compound  space group  case  functional  result
Pt2Ni2GeSi3  Pm  +1.2% uniaxial strain along [001]  PET-OMat-S (machine-learned potential)  mean atomic volume 14.1 Å^3/atom
InGaSbCl  P3m1  at 2 GPa  rev-vdW-DF2  cell length a 3.428 angstrom; c-axis length 19.60 angstrom; density 5.689 g/cm3; average nearest-neighbor distance 2.784 angstrom; minimum distance from Cl to its nearest neighbors 2.638 angstrom; distance from chlorine to the furthest atom in its first coordination sphere 2.880 angstrom